Computed values

We ran r²SCAN+rVV10 on Sn2Se in Cmcm, No. 63 (at 2 GPa) (remark: without LO-TO splitting) and found that its highest zone-center phonon frequency is 226 cm⁻¹.

When trigonal BaSi2 in P-3m1 (+3.6% shear strain between [0001] and [1-100]) is calculated with PBEsol, the lowest optical phonon at the zone centre (negative if imaginary) is 130.0 cm⁻¹, the electron-phonon coupling constant λ is 0.429 and the electrons' mean free path at 300 K is 7.654 nm.

When W2NiAl3 in R-3m, No. 166 (-4.5% [0001] uniaxial strain) is calculated with rev-vdW-DF2, the computed band gap is 0.00 eV.

When In5AlAs3Sb3 in P3m1, No. 156 is calculated with PET-MAD-S 1.6 (machine-learned potential) (remark: without LO-TO splitting), the highest zone-center phonon frequency is 345 cm⁻¹.

When EuLaPd2Sb2 in P-3m1 is calculated with HSE06, the lowest optical phonon at the zone centre (negative if imaginary) is 46.64 cm⁻¹.

When orthorhombic CsPbBr3 in Pnma, No. 62 (-1.6% [010] uniaxial strain) is calculated with PBEsol, the energy relative to the unstrained cell is 0.557 meV/atom and the uniaxial stress, positive in tension is -0.301 GPa.

We ran vdW-DF on 2H-WSe2 in P63/mmc, No. 194 and found that its computed smallest direct gap is 1.337 eV. Experiment gives it a smallest direct gap of 1.78 eV (2H, single crystal, 117 K, A exciton series limit, n = 2 to 5, thickness above 200 nm, exciton absorption series).

We ran PBEsol on Ti3Ir2NiSi3 in P-62m, No. 189 and found that its volume is 13.6 Å³ per atom.